Computed values

compound & symmetry & case & method & remark & result \\
\hline
AgAlSe$_2$O$_8$ & C2/m, #12 & - & GAM & - & V/N 14.0 A^3/atom \\
A15 V$_3$Pt & - & uniaxial strain ∥ [110]: +1.5% & PBEsol & without LO-TO splitting & top zone-centre optical mode 292 1/cm \\
SiN (silicon mononitride) & Pnnm, #58 & - & PBEsol & - & calculated E$_g$ 1.52 eV \\
HgZn$_3$SeTe$_3$ & R3m, #160 & P = 2 GPa & Stillinger-Weber (force field) & - & V/N 27.1 A^3/atom \\